crystal, case, functional, result
gaseous ReI3⁻, "sextet, anion of: rhenium triiodide", ωB97X-D3(BJ), vibrational zero-point energy 0.038 eV
gaseous NiF(OH), name: fluoro(hydroxo)nickel, ωB97X-D3(BJ), vibrational zero-point energy 0.381 eV
gaseous SiHMe(OEt)⁻, "singlet, anion of: ethoxohydrido(methyl)silicon", ωB97X-D3(BJ), vibrational zero-point energy 3.093 eV
gaseous MoO(acac)⁺, "triplet, cation of: (acetylacetonato)oxomolybdenum", ωB97X-D3(BJ), vibrational zero-point energy 3.166 eV
gaseous ZrCl3(dmp)⁺, "doublet, cation of: trichloro(3-dimethylaminopropyl)zirconium", ωB97X-D3(BJ), vibrational zero-point energy 4.676 eV
gaseous NBr2⁻, "triplet, in loosely held pieces, anion of: nitrogen dibromide", ωB97X-D3(BJ), vibrational zero-point energy 0.062 eV
gaseous MoF3Cl⁻, "quartet, anion of: chlorotrifluoromolybdenum", ωB97X-D3(BJ), vibrational zero-point energy 0.178 eV; lowest harmonic vibrational frequency 85 cm^-1; max. harmonic vib. freq. 597 cm^-1
gaseous SiCl(OMe)3⁺, "doublet, cation of: chlorotrimethoxysilane", ωB97X-D3(BJ), vibrational zero-point energy 3.493 eV
gaseous HfMeCl, name: chloro(methyl)hafnium, ωB97X-D3(BJ), vibrational zero-point energy 0.924 eV; lowest harmonic vibrational frequency 74 cm^-1; max. harmonic vib. freq. 3159 cm^-1
gaseous BeCl, name: beryllium monochloride, ωB97X-D3(BJ), vibrational zero-point energy 0.051 eV; harmonic vibrational frequency 830 cm^-1
gaseous WF5(OtBu), name: (tert-butoxo)pentafluorotungsten, ωB97X-D3(BJ), vibrational zero-point energy 3.788 eV
gaseous Ge(OH)(acac)⁺, "doublet, cation of: (acetylacetonato)(hydroxo)germanium", ωB97X-D3(BJ), vibrational zero-point energy 3.462 eV